Formula & Space group & Case & Functional & Remark & Result \\
\hline
diamond cubic Si & Fd-3m & Ge on Si's site next to interstitial F, net spin 1 μB at charge 0 and 0 μB at charge -1, in a metastable form at charge 0 & HISS + one-dimensional multiphonon theory with HSE06 coupling & one charge is never the lowest (negative U); the pair isn't bound at some charges; other routes probably dominate; such values missed their lab check badly, and real capture can be far faster & σ$_n$ (direct multiphonon, 300 K, q = 0) 2.8e-23 cm² \\
4H-silicon carbide & - & (V$_\text{Si}$–F$_\text{i}$) defect complex, Si(k) site, total magnetization 1 μ_B (q = -2) and 0 μ_B (q = -3) & HISS + one-dimensional multiphonon theory with HSE06 coupling & such values missed their lab check badly, and real capture can be far faster & σ$_n$ (direct multiphonon, 300 K, q = -2) 3.5e-19 cm² \\
baddeleyite (zirconia) & - & point defect Au$_\text{Zr}$, μ$_{tot}$(q = -2) = 1 μB, μ$_{tot}$(q = -3) = 0 μB, q = -3 in a metastable atomic configuration & r²SCAN + one-dimensional multiphonon theory with HSE06 coupling & depends on where the coupling is taken; such values missed their lab check badly, and real capture can be far faster & σ$_n$ (direct multiphonon, 300 K, q = -2) 2.2e-17 cm² \\
beta-Si3N4 & P63/m & Mg on Si's site next to Si on N's site, on the N site with 3 Si neighbours at a mean 1.74 Å, net spin 0 μB at charge -1 and 1 μB at charge -2, in a metastable form at charge -1 & r²SCAN + one-dimensional multiphonon theory with HSE06 coupling & other routes probably dominate; such values missed their lab check badly, and real capture can be far faster & hole capture cross section by direct multiphonon emission at 300 K for the defect in charge state -2 6e-24 cm² \\